{"formula": "SnGe4Si", "sg": "Cm, monoclinic", "xc": "r²SCAN", "cell volume per atom [Å³/atom]": 24.2}
{"formula": "intermetallic Pd4In3", "sg": "R-3, rhombohedral", "case": "substitutional Al on the In site, substitution level 1/12", "xc": "PBEsol", "substitution energy E_sub [eV]": -0.74}
{"formula": "intermetallic Au2AgZn", "sg": "P4/mmm, tetragonal", "case": "neutral Au on the Zn site, 32-atom host supercell, chemical potentials taken from the elemental phases", "xc": "SevenNet-0 (machine-learned potential)", "formation enthalpy [eV]": 0.46}
{"formula": "intermetallic IrCu2Al9", "sg": "P4/mmm, tetragonal", "case": "neutral Al vacancy (site 3 of 4), 48-atom host supercell, chemical potentials taken from the elemental phases", "xc": "r2SCAN+SOC", "remark": "doubtful: it includes the strain energy of another functional's geometry", "formation enthalpy [eV]": 0.66}